Computed values

An O atom (bonded to 3 Ga; 3.74 Å from the defect) at an O vacancy holding two H (charge 0; as two H on metals; the missing O was bonded to 2 In, 1 Ga and 1 Zn; nearest metals In at 1.8 Å, Ga at 2.1 Å, Zn at 2.4 Å, In at 2.4 Å and In at 3.4 Å) in amorphous In-Ga-Zn oxide (In:Ga:Zn = 2:3:1) was studied in r2SCAN meta-GGA (remark: not checked against measurements; a learned potential made the glass; with the core hole its sign may differ), where its initial-state contribution to the O 1s binding energy shift from the average over O atoms in the defect-free film equals 0.81 eV and its initial-state contribution to the O 1s binding energy shift, referenced to the same atom with no defect present equals 0.01 eV. An In atom (bonded to 5 O; to 6 O without the defect; 2.52 Å from the defect) at an O vacancy (charge +2; the missing O was bonded to 3 In and 1 Ga; nearest metals Ga at 2.0 Å, In at 2.3 Å, In at 2.5 Å, In at 2.7 Å and In at 3.3 Å) in amorphous In-Ga mixed oxide with a molar In-to-Ga ratio of 1:1 was studied in r2SCAN meta-GGA (remark: such values missed their lab check, which had only other elements; a learned potential made the glass), where its C_Q (e²qQ/h) of ¹¹⁵In equals -104 MHz and its asymmetry parameter of the nuclear quadrupole interaction equals 0.14. Within r²SCAN+rVV10//rev-vdW-DF2, the dissociation of Al(CH3CH(CH2)CH3)F* into AlF* and CH3CH(CH2)CH3* on Al/Rh-terminated RhAl(110) (remark: this method puts whole depositions too far uphill) is found to have a reaction energy at infinite separation of the adsorbed species of 0.09 eV. The reaction CoCp2 → Co(C5H5)* + C5H5* (CoCp2 = bis(cyclopentadienyl)cobalt) at a full inhibitor layer of acetylacetone (enol) (bound by Hacac → C5H7O2* + ½ H2; 2.7 per nm²), less one molecule per cell, on bare copper(111) (supercell area of 1.48 nm²) was studied in r²SCAN+rVV10 (remark: an unconfirmed saddle; the inhibitors move aside, over an unknown barrier), where its Bader partial charge on the reacting Cu atom in the transition-state structure equals 0.10 e and its Bader partial charge on the reacting Co atom in the transition-state structure equals 0.76 e. Within B3LYP-D4/C-PCM with no outer waters, [Ru(NO3)(H2O)5]+ in aqueous media (octahedral, singlet, ligand bound by 1 O; ligand, in any protonation state: nitrate) is found to have an O–H distance for the bond involving the most positive hydrogen atom of 0.972 Å, a ZPE of 374.6 kJ/mol and a coordination number of ruthenium of 6. Within harmonic transition-state theory on optB88-vdW//rev-vdW-DF2, the reaction MoO2Br2* + Si* → MoO2Br* + SiBr* on Si-terminated tetragonal MoSi2(112) precovered with 12.1 O per nm² (A = 1.24 nm²) (remark: the same calculation in rev-vdW-DF2 missed its lab check on clean surfaces' barriers; the surface itself rearranges; the layer has a lower arrangement that the search missed; the barrier may be too high, as the path starts above the reactants' lowest state; the saddle has no imaginary mode on a rigid slab; the layer rearranges into a higher form than its reference, and a lower one may exist; may include a further rebuilding of the surface) is found to have a log10 of the reverse rate coefficient in s⁻¹ per surface site at 300 °C, for unit coverages of the reacting species of -18.2. the perovskite modification of RbTaO3 (stress-free, space group Amm2, pseudocubic axes a ≤ b ≤ c) was studied in PBEsol on r²SCAN+rVV10 geometries (remark: this method missed its lab check; one mode may be slightly unstable), where its optical dielectric constant ε_opt (E ∥ a) equals 5.65, its optical dielectric constant along the b axis equals 5.47 and its ε∞ along c equals 5.41. Interstitial P (P_i) in 1T-hafnium disulfide (P-3m1) was studied in HSE06 hybrid DFT (remark: a lower state may be missing; a further charge may be stable; this method missed its lab check), where its lowest stable charge state equals -1 e. wurtzite AlN with Sc on 16.7% of the cation sites ((0001) film at -2% biaxial strain, one quasi-random Al40Sc8N48 cell, lowest unconstrained path found for polarization reversal in 48 formula units) was studied in DFT-LDA (remark: not checked against measurements), where its polarization reversal barrier equals 89.9 meV per formula unit. Within r2SCAN meta-GGA, P42/nmc Hf0.5Zr0.5O2 containing 6.25 cation% Gd, 6.25 cation% Sc and compensating vacancies on 3.12% of O sites (zero pressure, one Hf14Zr14Gd2Sc2O62 SQS) (remark: the same calculation in r2SCAN+rVV10 missed its lab check; the tetragonal cell is distorted, and is tetragonal only on average) is found to have a direction-averaged clamped-strain static permittivity of 36.6, a smallest principal component of the clamped static dielectric tensor of 21.9, an ε2^S (static, ε1^S ≤ ε2^S ≤ ε3^S, principal values) of 36.0 and a maximum principal static dielectric constant, strain-clamped of 51.8. Within r2SCAN meta-GGA, a Zn atom (bonded to 4 O; 3.24 Å from the defect) at an O vacancy holding one H (charge -1; as H on metal; the missing O was bonded to 1 Ga and 3 Zn; nearest metals Ga at 1.7 Å, Zn at 2.0 Å, Zn at 2.5 Å, Zn at 2.6 Å and Zn at 3.3 Å) in amorphous InGaZnO_x (In/Ga/Zn molar ratio 1/1/4) (remark: such values missed their lab check; a learned potential made the glass; it may ionize in a larger cell; metals trap two of the electrons, and in HSE06 such forms are almost never as stable as charge +1; includes a lasting rearrangement of the glass) is found to have a nuclear quadrupole coupling constant C_Q of ⁶⁷Zn of -20.1 MHz and an asymmetry parameter of the nuclear quadrupole interaction of 0.21. Within ωB97M-V/SMD//B3LYP-D4, the reaction Si(OH)3-SiH3 + HF2⁻ (Si-Si cleavage, aqueous, Si cluster model) (explicit solvation by 3 further H2O, 1 mol dm⁻³ etchant, by an associative mechanism) (remark: this method missed its lab check) is found to have a ΔG(separated reactants → reactant complex) at 25 °C of 9.6 kJ/mol, a ΔG_TS1 relative to the sum of the isolated reactants (Si–F bond making, T = 25 °C) of 46.7 kJ/mol, a ΔG of the adduct intermediate with respect to the separate reactants at 25 °C of 27.1 kJ/mol, a ΔG‡ measured from the separated reactants at 25 °C (TS2: Si–Si scission and H transfer) of 45.9 kJ/mol and a ΔG of the product complex vs. separated reactants (25 °C) of -124.6 kJ/mol. Within r²SCAN+rVV10//rev-vdW-DF2, the elementary step TiBr4* + * → TiBr3* + Br* on Al3Ti(110) with Al termination (remark: this method puts whole depositions too far uphill; may include the slab's own magnetism; the program warned about an electronic state) is found to have a reaction energy at infinite separation of the adsorbed species of 0.13 eV. Within r2SCAN meta-GGA, the H–vacancy complex (H_i–Vac_O) in sapphire (alumina) (defect charge of -1) is found to have a net atomic charge from Bader analysis for one Al atom 1.5 Å from the center of the defect of 1.34 e, a net atomic charge from Bader analysis for one Al atom 1.7 Å from the center of the defect of 2.46 e, a net atomic charge from Bader analysis for one Al atom 2.3 Å from the center of the defect of 2.41 e, a net atomic charge from Bader analysis for one O atom 2.4 Å from the center of the defect of -1.67 e, a net atomic charge from Bader analysis for one Al atom 2.4 Å from the center of the defect of 2.35 e and a net atomic charge from Bader analysis for one O atom 2.5 Å from the center of the defect of -1.67 e. The reaction Si-O + H2O → Si-OH + H-O of one molecule with one Si-O bond in a-Hf2Si2O5N2 (for one representative 1.59 Å Si–O bond, attacked Si coordinated by 3 O and 1 N, leaving O by 2 Si, Si–O–Si angle 171°) was studied in transition-state theory on r²SCAN+rVV10 (remark: not checked against measurements; a learned potential made the glass; other bonds change too; the highest of 2 saddles; includes the molecule's move from another atom, where it may react more easily; rough, as the saddle's unstable mode wasn't resolved; the attacked bond doesn't fully break; a higher saddle may lie on the way; no tunnelling or back reaction), where its log10(A/s⁻¹) at 25 °C (ZPE term included in A) equals 13.2, its log10(A/s⁻¹) at 400 °C (ZPE term included in A) equals 13.1 and its log10(A/s⁻¹) at 900 °C (ZPE term included in A) equals 13.2. the Σ29 (423)[11-2] symmetric tilt grain boundary in L12 Al3Sc was studied in r2SCAN meta-GGA (remark: not checked against measurements), where its W_sep equals 2.06 J/m^2. Within rev-vdW-DF2, gaseous Ce(C5HMe4)3 (C5HMe4 has SMILES Cc1c(C)c(C)[cH-]c1C) (from the crystal with space group R-3, 2 formula units per primitive cell) is found to have a dipole moment magnitude of 0.03 D, a lowest harmonic frequency of 35 cm^-1 and a mean Ce–C bond distance of 2.838 Å. the oxidation of the Si–Si bond in the silicon cluster model Si(OH)3-SiH3 by HO2⁻ in aqueous solution (1 mol L⁻¹ etchant, stepwise oxidation mechanism, no extra explicit waters) was studied in B3LYP-D4/C-PCM (remark: this method missed its lab check; with so few waters the separated reactants lie too high, so the etchant seems too reactive), where its increase in Gibbs energy at 25 °C across the pair of points setting the barrier in ωB97M-V equals 36.0 kJ/mol. Within r2SCAN meta-GGA, a single interstitial Cu atom in a-TiSi2O6 (in the +1 charge state, mean over the most stable site of each cell) (remark: a learned potential made the glass) is found to have an electrons lost by Cu according to Bader charge analysis of 0.76 e and a net spin moment of 0 μB. Within binary-encounter-Bethe (BEB) theory on Hartree-Fock orbitals with an ωB97M-V threshold, gaseous NbFCl4 (name: tetrachlorofluoroniobium) (remark: not checked against measurements; Hartree-Fock's electronic state may differ from DFT's) is found to have a maximum total electron ionization cross section σ_max of 15.8 Å² and a position of the maximum in the electron ionisation cross-section of 78 eV. H2 adsorbed on AlN(0001), with NH2 on three in four of the top Al atoms and NH3 on the rest, carrying the product of N-H* + Mo(NtBu)2(NMe2)2 → N-Mo(NtBu)2(NMe2)* + HNMe2 (supercell area of 1.00 nm²) was studied in transition-state theory on ωB97M-V//r²SCAN+rVV10 (remark: not checked against measurements; the polar slab has an unscreened field; the precursor's own reaction is doubtful), where its molecular desorption activation energy from the local Arrhenius slope at 250 °C equals 0.05 eV, its log10 of the first-order rate constant for molecular desorption in s⁻¹ at 150 °C equals 11.2, its log10 of the first-order rate constant for molecular desorption in s⁻¹ at 250 °C equals 11.3, its log10 of the first-order rate constant for molecular desorption in s⁻¹ at 350 °C equals 11.4 and its log10 of the first-order rate constant for molecular desorption in s⁻¹ at 450 °C equals 11.4. atomic I adsorbed on Si/Ti-terminated C54-TiSi2(131) (axes a < b < c) was studied in r²SCAN+rVV10//rev-vdW-DF2 (remark: the same calculation in rev-vdW-DF2 missed its lab check on binding energies), where its ΔG of adsorption at 200 °C and a pressure of 10 Pa, harmonic adsorbate model equals -2.25 eV, its ΔG of adsorption at 300 °C and a pressure of 10 Pa, harmonic adsorbate model equals -2.05 eV and its ΔG of adsorption at 400 °C and a pressure of 10 Pa, harmonic adsorbate model equals -1.84 eV. 1L-NbOCl2 in the NbOI2-type phase (biaxial strain ε = +4%, relaxation started from a polar configuration) was studied in r2SCAN meta-GGA (remark: not checked against measurements), where its lattice constant along the metal-oxygen chain axis equals 4.036 Å, its lattice constant along the halogen-bridged axis equals 6.981 Å, its geometric thickness (between the outermost planes of atomic centers) equals 3.83 Å, its metal dimerization (long minus short metal-metal distance across the halogen bridges) equals 0.926 Å, its in-plane P_2D equals 235 pC/m and its mean effective charge of a metal cation over its polar off-centre shift equals 8.3 e. the transition state of the first step in aqueous-phase Si-O cleavage of the SiO2 model compound Si(OH)3-OSi(OH)3 by F⁻ (2 further explicit waters, etchant at 1 mol/L, associative path; at this point: Si-F forms) was studied in ωB97M-V/SMD//B3LYP-D4, where its Wiberg index of the scissile Si–O bond to the leaving group equals 0.67, its IAO partial charge of the central Si equals 1.91 e, its IAO charge q(O) of the leaving atom equals -1.03 e and its Si-F Wiberg bond order (forming bond) equals 0.28.